r²SCAN+D3(BJ) predicts that ZrNbSn₂Te₄Se₄ [Pm] has a mean distance from Te to its 3 nearest neighbours of 2.899 Å and a mean distance from Se to its 3 nearest neighbours of 2.718 Å. DFT (r2SCAN) gives GaAlSTeSe [P1] a mean distance from Te to its 3 nearest neighbours of 2.642 Å. r²SCAN+D3(BJ) predicts that W₄S₆TeSe [Pm] has a mean distance from Te to its 3 nearest neighbours of 2.699 Å and a mean distance from Se to its 3 nearest neighbours of 2.518 Å. DFT-PBEsol predicts that Ba4SnTe3S12 [Pm] has a mean distance from Te to its 3 nearest neighbours of 2.460 Å and a mean distance from Sn to its 3 nearest neighbours of 2.511 Å. r²SCAN+rVV10 gives PbBi₂Te₃Se [Pm] a mean distance from Te to its 3 nearest neighbours of 3.137 Å and a mean distance from Se to its 3 nearest neighbours of 2.988 Å. r²SCAN+rVV10 predicts that Al₄Si₄TeSe₃ [Pm] has a mean distance from Te to its 3 nearest neighbours of 2.629 Å and a mean distance from Se to its 3 nearest neighbours of 2.461 Å. HSE06+D3 gives Bi4S2TeSeCl4 [Cm] a mean distance from Te to its 3 nearest neighbours of 2.989 Å and a mean distance from Se to its 3 nearest neighbours of 2.815 Å. rev-vdW-DF2 gives Sn2TiTe5Se [Cm] a mean distance from Te to its 3 nearest neighbours of 2.963 Å. r²SCAN+D3(BJ) gives Sb₂AsTe₂ [C2/m] a mean distance from Te to its 3 nearest neighbours of 2.992 Å. r²SCAN+D3(BJ) gives Nb₂Pt₂S₄Te₃Se [P1] a mean distance from Te to its 3 nearest neighbours of 2.780 Å.